Simulation summary

crystal & case & functional & remark & shortest adsorbate–surface Si–Ir distance [angstrom] & shortest adsorbate–surface Cl–Ir distance [angstrom] & largest adsorption-induced change in Si-Cl bond length [angstrom] \\
\hline
SiCl2 adsorption complex on clean Ir(111) & coverage 0.98 per nm², intact & r2SCAN+rVV10 & a lower site may have been missed; at best metastable, as a reacted form is lower in r2SCAN+rVV10 & 2.30 & 2.55 & 0.086 \\